Simulation summary

When Hf replacing Zn in zincblende ZnSe (F-43m) is calculated with HSE, the shortest Hf–Se bond length, q = +2 is 2.52 Å, the Hf dopant offset from the lattice site at q = +2 is 0.07 Å, the shortest Hf–Se bond length, q = +1 is 2.56 Å and the Hf dopant offset from the lattice site at q = +1 is 0.03 Å.